According to the Boltzmann equation for a metal (r2SCAN, scaled by Ziman's formula, with PBEsol's spin-orbit correction), ZrPd<sub>2</sub>Pt (space group Cmcm) (spin-orbit: if heavy) has a r2SCAN Ziman electron-phonon resistivity at 77 K, SOC-corrected where applicable of 2.87 uOhm cm.

At the the Boltzmann equation for a metal (r2SCAN, scaled by Ziman's formula, with PBEsol's spin-orbit correction) level, AcCd<sub>2</sub>Ga<sub>2</sub> (space group I4/mmm) (spin-orbit: if heavy) shows a r2SCAN Ziman electron-phonon resistivity at 77 K, SOC-corrected where applicable of 2.97 uOhm cm.

According to the Boltzmann equation for a metal (r2SCAN, scaled by Ziman's formula, with PBEsol's spin-orbit correction), Hf<sub>3</sub>B<sub>3</sub>N (space group R-3m) (spin-orbit: if heavy) has a r2SCAN Ziman electron-phonon resistivity at 77 K, SOC-corrected where applicable of 2.63 uOhm cm.

According to the Boltzmann equation for a metal (r2SCAN, scaled by Ziman's formula, with PBEsol's spin-orbit correction), Sc<sub>2</sub>IrAl (space group Fm-3m) (spin-orbit: if heavy) has a r2SCAN Ziman electron-phonon resistivity at 77 K, SOC-corrected where applicable of 8.86 uOhm cm.